At the r²SCAN+U, by a search for non-collinear orders level, La2FeCrO6 (P21/c) shows a M_tot (noncollinear) of 2.00 μB per formula unit.